Simulation summary

formula  case  method  remark  initial-state In 1s core-level binding energy shift relative to the In average in the defect-free film [eV]  In 1s binding energy shift in the initial-state approximation, relative to the same atom without the defect [eV]
amorphous In-Ga mixed oxide with a molar In-to-Ga ratio of 2:1  In atom (with a share of the trapped electrons; neighbours O at 2.05, 2.09, 2.15 and 2.23 Å; nearest metal In at 2.91 Å; 2.16 Å from the defect) at an O vacancy with one H 2.6 Å away (charge -1; as H on metal; the missing O was bonded to 3 In and 1 Ga; the metals nearest to the vacant site are In at 1.7 Å, Ga at 2.2 Å, In at 2.2 Å, Ga at 2.5 Å and Ga at 3.5 Å)  DFT (r2SCAN)  not checked against measurements; a learned potential made the glass; metals trap two of the electrons, and in HSE06 such forms are almost never as stable as charge +1; without the cell's charged background, about 0.2 eV higher per unit of positive charge; with the core hole its sign may differ  0.06  0.73
amorphous In-Zn oxide (In:Zn = 2:1)  In atom (bonded to 5 O; 3.45 Å from the defect) at an O vacancy (charge 0; the missing O was bonded to 3 In; nearest metals In at 1.7 Å, In at 2.1 Å, In at 3.4 Å, In at 3.6 Å and In at 3.8 Å)  DFT (r2SCAN)  not checked against measurements; a learned potential made the glass; it may ionize in a larger cell; with the core hole its sign may differ  -0.22  -0.11
amorphous In-Zn oxide (In:Zn = 5:1)  In atom (bonded to 5 O and 1 H; to 6 O without the defect; 2.29 Å from the defect) at an O vacancy holding one H (charge +1; as H on metal; the missing O was bonded to 4 In; nearest metals In at 2.0 Å, In at 2.4 Å, In at 2.5 Å, In at 2.7 Å and Zn at 3.1 Å)  DFT (r2SCAN)  not checked against measurements; a learned potential made the glass; without the cell's charged background, about 0.2 eV higher per unit of positive charge; with the core hole its sign may differ  0.11  0.25
amorphous In-Ga mixed oxide with a molar In-to-Ga ratio of 3:1  In atom (bonded to 5 O; 3.11 Å from the defect) at an O vacancy (charge +2; the missing O was bonded to 3 In and 1 Ga; nearest metals Ga at 2.0 Å, In at 2.3 Å, In at 2.7 Å, In at 2.8 Å and In at 3.1 Å)  DFT (r2SCAN)  not checked against measurements; a learned potential made the glass; without the cell's charged background, about 0.2 eV higher per unit of positive charge; with the core hole its sign may differ  0.00  -0.10
amorphous indium gallium zinc oxide with an atomic ratio of In:Ga:Zn = 3:2:1  In atom (bonded to 6 O; 3.65 Å from the defect) at interstitial H (charge -1; as a hydroxyl; nearest metals Ga at 2.4 Å, In at 2.8 Å, Zn at 2.9 Å, Zn at 3.0 Å and Ga at 3.6 Å)  DFT (r2SCAN)  not checked against measurements; a learned potential made the glass; it may ionize in a larger cell; metals trap two of the electrons, and in HSE06 such forms are almost never as stable as charge +1; includes a lasting rearrangement of the glass; without the cell's charged background, about 0.2 eV higher per unit of positive charge; with the core hole its sign may differ  0.16  0.19
amorphous In-Ga mixed oxide with a molar In-to-Ga ratio of 1:2  In atom (bonded to 6 O; 3.81 Å from the defect) at interstitial H (charge -1; as H on metal; nearest metals Ga at 1.8 Å, In at 2.0 Å, In at 2.7 Å, Ga at 3.2 Å and In at 3.4 Å)  DFT (r2SCAN)  not checked against measurements; a learned potential made the glass; usually not the lowest form at this charge; without the cell's charged background, about 0.2 eV higher per unit of positive charge; with the core hole its sign may differ  -0.82  -0.11
amorphous indium gallium zinc oxide with an atomic ratio of In:Ga:Zn = 2:3:1  In atom (bonded to 6 O; 2.71 Å from the defect) at interstitial H (charge +1; as a hydroxyl; nearest metals Ga at 2.6 Å, Ga at 2.6 Å, In at 2.7 Å, Zn at 2.8 Å and Ga at 2.8 Å)  DFT (r2SCAN)  not checked against measurements; a learned potential made the glass; includes a lasting rearrangement of the glass; without the cell's charged background, about 0.2 eV higher per unit of positive charge; with the core hole its sign may differ  -0.20  0.05